{"compound": "α-Al2O3", "space_group": "R-3c", "system": "Si on Al's site next to a vacancy of Al, charge +1, spin 3/2, about C3 symmetry, nucleus: Al with 6 O at 1.84 to 1.99 Å, 1.87 Å from the atom with the most spin, mean of 3 alike", "method": "r2SCAN on HSE06 geometries", "remark": "the ground state is unsure", "aluminum-27 nuclear quadrupole coupling eQV_zz/h [MHz]": -1.70, "Voronoi atomic spin population ρ [electrons]": -0.005}
{"compound": "2H-AlN", "system": "N_Al defect, charge +1, spin 1/2, about Cs symmetry, nucleus: Al with 4 N at 1.86 to 1.98 Å, 2.85 Å from the atom with the most spin, mean of 2 alike", "method": "r2SCAN on HSE06 geometries", "aluminum-27 nuclear quadrupole coupling eQV_zz/h [MHz]": 7.57, "Voronoi atomic spin population ρ [electrons]": 0.007}